Simulation summary

| formula | symmetry | system | method | remark | result |
|---|---|---|---|---|---|
| β-Ga₂O₃ | - | gallium vacancy defect (Vac_Ga), 4-coordinate Ga site, mean Ga–O bond length 1.84 Å, spin-only moments 3 μB (charge +2) and 2 μB (charge +1) | HISS | the same atoms are lower as another defect; the spin is unsure; from an extrapolated curve; such barriers missed their lab check, and real ones can be far lower | classical electron capture barrier at charge +2 from the configuration coordinate diagram 0.87 eV |
| alpha-quartz SiO2 | P3221 | B on Si's site, charge 0, spin 1/2, about C1 symmetry, nucleus: O with 2 Si at 1.60 to 1.62 Å, 2.59 Å from the atom with the most spin | r2SCAN on HSE06 geometries | in a test radical the isotropic part was over 25% off the all-electron value | Fermi contact hyperfine coupling a_iso of ¹⁷O -5.14 MHz; A_dip(¹⁷O) (A∥ = A_iso + 2A_dip) -10.9 MHz |
| amorphous phase of Na₂Si₂O₅ | - | reaction Na-O + H2O → Na-OH + H-O of one molecule with one Na-O bond, a single bond of length 2.48 Å selected for low TS energy, target Na bound to 4 O, departing O bound to 1 Si plus 3 Na at 96°, 120° and 121° from the bond | PBE0-D3(BJ) on r2SCAN+rVV10 geometries | barely checked against measurements; a learned potential made the glass; other bonds change too; probably about 0.2 eV too low, to judge by coupled cluster on molecules; the search is unsure in glasses with a metal; leaves out any barrier to the bond's final parting; includes a lasting rearrangement of the glass | energy of the transition state with respect to the separated reactants (free molecule and glass) -0.63 eV |
| the gas-phase dissociative ionization e⁻ + GaCl2(OH2) → GaCl2 + H2O⁺ + 2 e⁻ | - | - | ωB97M-V//ωB97X-D3(BJ) | not checked against measurements | reaction threshold energy from thermochemistry at 0 K 13.07 eV |
| a 2-atom Au cluster on Ru(0001) | - | lowest heaped or upright form | r2SCAN+rVV10 | - | closest Au···Au contact within the cluster 2.50 angstrom; distance to the nearest surface Ru atom 2.67 angstrom; net atomic charge summed over the cluster, Bader method -0.39 e; net spin magnetisation of the cluster by Hirshfeld partitioning 0.0 μ_B; energy to detach the cluster from the support with its shape held frozen (positive if bound) 3.18 eV |
| adsorbed cyclo-C(CHCH₃)CHCHCHCH on the (111) surface of iridium | - | - | detailed balance with unit sticking on r2SCAN+rVV10//rev-vdW-DF2 | the same calculation in rev-vdW-DF2 missed its lab check on binding energies | log10(k_des/s⁻¹) at 200 °C -25.1; log10(k_des/s⁻¹) at 300 °C -17.3; log10(k_des/s⁻¹) at 400 °C -11.8 |
| the gas-phase ion-pair formation e⁻ + Zn(allyl)Me → Zn(allyl)⁺ + CH3⁻ + e⁻ | - | - | r2SCAN-D4//ωB97X-D3(BJ) | not checked against measurements | reaction threshold energy from thermochemistry at 0 K 9.96 eV |
| cyclo[CCHCHCHCHCH] adsorbed on Si-terminated tetragonal WSi2(112) | - | - | optB88-vdW//rev-vdW-DF2 | the same calculation in rev-vdW-DF2 missed its lab check | formation energy with CH₄(g) and H₂(g) as reference states 5.49 eV |